Ca$_{12}$N$_4$As$_3$P in Pm was studied in HSE06+D3(BJ) (remark: doubtful: it includes the strain energy of another functional's geometry), where its ΔH$_{mix}$ relative to Ca$_3$NAs (Pnma) and Ca$_3$NP (Pnma) equals 1.045 meV atom⁻¹.

Ba$_2$SrCaTi$_4$O$_{12}$ in I4/mmm was studied in rigid-ion Morse (force field), where its Hill shear modulus equals 90.38 GPa, its aggregate Young's modulus Y (VRH) equals 229.7 GPa, its maximum phonon frequency at Γ (simulation cell) equals 831.5 1/cm, its Poisson's ratio ν$_H$ in the Hill approximation equals 0.271, its aggregate compressional wave velocity V$_P$ equals 7.354 km/s and its S-wave velocity of the polycrystalline material equals 4.125 km/s.

A Cu atom occupying an Ag lattice site (next to 12 Ag) in Ag$_3$Al$_4$ in I4/mmm (1 out of 15) was studied in r2SCAN, where its mean density of states in a window of roughly ±0.4 eV centred on E$_F$ equals 0.286 states/eV per atom.

Within r2SCAN, a neutral Ta vacancy in TiTaSi4 in F222 (36-atom cell, from the pure elements) (remark: doubtful: it includes the strain energy of another functional's geometry) is found to have an E$_f$ of 3.79 eV.